Computed values

r2SCAN ΔSCF gives an In atom (with a share of the trapped electrons; neighbours O at 2.14, 2.18 and 2.24 Å; nearest metal Zn at 2.94 Å; 2.59 Å from the defect) at interstitial H (charge -1; as a hydroxyl; nearest metals Zn at 2.4 Å, In at 2.6 Å, In at 2.6 Å, Zn at 2.8 Å and In at 3.2 Å) in InGaZnO4 (amorphous) (remark: not checked against measurements; a learned potential made the glass; it may ionize in a larger cell; metals trap two of the electrons, and in HSE06 such forms are almost never as stable as charge +1; includes a lasting rearrangement of the glass; without the cell's charged background, about 0.2 eV higher per unit of positive charge) a core-level In 3d binding-energy shift (relative to its element's mean in the defect-free film) of -0.86 eV.